Calculated properties

Q: What does r²SCAN on r²SCAN+rVV10 geometries give for a surface Ru atom (bonded to 9 Ru, and to C of the adsorbate; 1.2 Å below the adsorbate-free surface's top heavy atom) beside the adsorbed product of the step RuCp2 → Ru(C5H5)* + C5H5* on Ru(0001), with a quarter layer of O in hcp hollows (2×2) (coverage 0.99 per nm²) (remark: the product may have lower forms)?
A: The Bader charge of Ru (ground state) is 0.13 e and the Bader charge of Ru (with the core hole, counting its charge) is -0.19 e.

Task: estimate the r²SCAN on r²SCAN+rVV10 geometries result for a surface Ru atom (bonded to 6 Al and 4 Ru, and to N of the adsorbate; 0.2 Å above the adsorbate-free surface's top heavy atom) beside intact adsorbed N2O on RuAl(110) (clean surface) (adsorbed at a surface density of 1.00 × 10¹⁴ per cm²) (remark: at best metastable, as a reacted form is lower).
Answer: Bader charge of Ru (ground state) -1.17 e and Bader charge of Ru (with the core hole, counting its charge) -1.12 e